Formula & Symmetry & Case & Theory & Remark & Result \\
\hline
rutile (TiO$_{2}$) & - & O-site Br & HSE06 & this method missed its lab check on levels & zero phonon line (hole capture at charge 0) 3.23 eV; relaxation energy (hole capture at charge 0) 0.85 eV; mean phonon energy (hole capture at charge 0) 81 meV; lower bound on the Huang Rhys factor (hole capture at charge 0) 10.5; classical barrier to nonradiative capture (hole capture at charge 0) 1.66 eV; emission peak if radiative (hole capture at charge 0) 2.38 eV \\
YAG (Al$_{5}$Y$_{3}$O$_{12}$) & Ia$\bar{3}$d & Y-site Sn & r2SCAN with HSE06 band edges & this method missed its lab check on levels & zero phonon line (hole capture at charge -1) 3.91 eV; relaxation energy (hole capture at charge -1) 1.13 eV; mean phonon energy (hole capture at charge -1) 60 meV; lower bound on the Huang Rhys factor (hole capture at charge -1) 18.9; classical barrier to nonradiative capture (hole capture at charge -1) 1.72 eV; emission width at 300 K (hole capture at charge -1) 0.68 eV \\